Computed values

## adsorbed MoOI2 on the Mo–Si-terminated t-MoSi2(110) surface (t = tetragonal)
rev-vdW-DF2 results
remark: this method missed its lab check
chemisorption or physisorption energy (negative if bound): -5.31 eV
E_f (vs. Mo(s), HI(g), H2O(g), H2(g)): -4.35 eV

## SiH4 adsorbed on Si-terminated IrSi(011) (axes b < a < c) carrying 5.7 preadsorbed F per nm², lateral cell area: 1.57 nm²
rev-vdW-DF2 results
remark: this method missed its lab check on clean surfaces; the surface itself rearranges; an adsorbed state may be short-lived; it may split as it lands; the layer has a lower arrangement that the search missed
chemisorption or physisorption energy (negative if bound): -0.53 eV